We ran LAK on r2SCAN geometries on a Ga atom (bonded to 4 O; 3.99 Å from the defect) (the higher in coupling of 2 such) at an O vacancy (charge 0; the missing O was bonded to 1 In, 1 Ga and 2 Zn; nearest metals Ga at 1.8 Å, In at 2.3 Å, Zn at 2.5 Å, Zn at 2.5 Å and Zn at 3.2 Å) in InGaZnO4 in the amorphous state (remark: such values missed their lab check; a learned potential made the glass) and found that its quadrupole coupling C_Q of ⁷¹Ga is 18.6 MHz.